Calculated properties

* polar orthorhombic (Pca21) ZrO2 with Er on 6.25% of the cation sites and compensating vacancies on 1.56% of the O sites, clamped to the polar phase's (001) plane at -2% biaxial strain, in its own lowest orientation, one quasi-random Zr30Er2O63 cell: PBEsol (remark: not checked against measurements) energy relative to the polar Pca21 film -23.6 meV per formula unit
* molybdenum on Al sites in the RuAl(110) / Ta-terminated WC-type TaN(0001) coincidence interface, solute at the most compressed of the Al sites, 1.51 nm² of interface per solute, matching 6:10 surface unit cells, rotated 24.7°, TaN at 1.6% and -0.5% strain: r2SCAN (remark: not checked against measurements; an idealized interface, with no sites tried inside the TaN) segregation energy from a substitutional site in bulk RuAl (negative if bound) 0.33 eV
* cluster of 3 W atoms on the bare IrO$_{2}$(110) surface: r²SCAN+rVV10 (remark: the thin slab distorts; this method missed its lab check; reactions weren't searched for, so a lower one may exist) energy of a form that breaks surface bonds, relative to the lowest intact form -4.65 eV
* the reaction SiH2I2* → SiHI2* + H* on Co/Si-terminated CoSi(100) precovered with 1.3 iPr-amd per nm², 1.56 nm² cell, iPr-amd: N,N'-diisopropylacetamidinate: r²SCAN+rVV10//rev-vdW-DF2 (remark: the same calculation in rev-vdW-DF2 missed its lab check on clean surfaces' barriers; the slab's lower magnetic state isn't used) activation barrier from the adsorbed reactant 0.22 eV, energy of the transition state relative to the gas-phase reactant -2.16 eV
* pre-reaction complex of the gas-phase protolysis WBr5 + N2H4 → W(NH2NH)Br4 + HBr, doublet: PBE0-D3(BJ)//ωB97X-D3(BJ) (remark: not checked against measurements; strong spin-orbit coupling is left out) enthalpy at 298 K relative to the separated reactants -124.1 kJ/mol
* cubic Y2O3 (space group Ia-3), Ge on Y's site next to Si on Y's site, in its lowest form at each charge: HSE06 (remark: not checked against measurements) relaxation volume (charge +2, Fermi level at the valence band top) -22.4 Å³, relaxation volume (charge +2, Fermi level at the conduction band bottom) -13.1 Å³, slope of the formation energy with tensile biaxial strain in the (001) plane (charge +2, Fermi level at the valence band top, minimum over orientations) 100 meV/%, slope of the formation energy with tensile biaxial strain in the (001) plane (charge +2, Fermi level at the valence band top, maximum over orientations) 300 meV/%, slope of the formation energy with tensile strain under uniaxial stress along [110] (charge +2, Fermi level at the valence band top, minimum over orientations) -16 meV/%, slope of the formation energy with tensile strain under uniaxial stress along [110] (charge +2, Fermi level at the valence band top, maximum over orientations) 137 meV/%
* amorphous InZnO_x (In/Zn = 2/1), Zn atom (bonded to 4 O; 2.51 Å from the defect) at two interstitial H from a split H2 (charge 0; as one H on metal and a hydroxyl; the metals nearest to either H are Zn at 1.8 Å, In at 2.0 Å, Zn at 2.5 Å, In at 2.6 Å and In at 2.6 Å): r2SCAN (remark: such values missed their lab check; a learned potential made the glass) quadrupole coupling C_Q of ⁶⁷Zn 29.3 MHz, field-gradient asymmetry η 0.72
* dimer-reconstructed Si$_{0.5}$Ge$_{0.5}$(100) bearing OH on Si and H on Ge in all dimers, in an alternating left-right pattern along the row, I atom (in H2ISi; bonded to Si; accepting an H bond from O) of reacted SiH2I2 (split into H2ISi (on Ge) and I (on Si)), adsorbed at an areal density of 0.82/nm²: HSE06 ΔSCF on r²SCAN+rVV10 geometries (remark: its lab check passed, but had no case like this; one random arrangement of the alloy; other products may be lower) core-level I 3d5/2 binding energy (from the vacuum level of the adsorbate-free surface, calibrated to one measured line) 624.74 eV